Simulation summary

tetragonal LaPdGa6 (No. 123) was studied in r2SCAN+rVV10, where its magnetic moment equals 0.00 μ_B/atom. Within r2SCAN, tetragonal LaNbO4 (No. 88) is found to have a magnetic moment of 0.00 μ_B/atom. orthorhombic InSbO4 (No. 65) was studied in r2SCAN+rVV10, where its magnetic moment equals 0.00 μ_B/atom. orthorhombic Sc4BS3 (No. 65) was studied in r2SCAN, where its magnetic moment equals 0.00 μ_B/atom. Within r2SCAN, rhombohedral Ba3In(BO3)3 (No. 148) is found to have a magnetic moment of 0.00 μ_B/atom. Ir6Zn5Si (Immm) was studied in r2SCAN, where its magnetic moment equals 0.00 μ_B/atom. beta-Ga2Se3 (No. 9) was studied in HSEsol, where its magnetic moment equals 0.00 μ_B/atom. orthorhombic Y2ZrN (No. 71) was studied in r2SCAN, where its magnetic moment equals 0.00 μ_B/atom. Li2TeO4 (P4122) was studied in r2SCAN, where its magnetic moment equals 0.00 μ_B/atom. orthorhombic K2LiFeO3 (No. 67) was studied in r2SCAN+U, where its magnetic moment equals 0.00 μ_B/atom. Zr3C2 (R-3m) was studied in OFR2, where its magnetic moment equals 0.00 μ_B/atom. Within r2SCAN+U, triclinic Sr4Mg4Co3Sn(PO4)8 (No. 1) (remark: the magnetic order is undecided) is found to have a magnetic moment of 0.06 μ_B/atom.